Computed values

- rhombohedral Li3AmS3 (R-3, no. 148): DFT (r2SCAN) states at the Fermi level 0.21 per eV per atom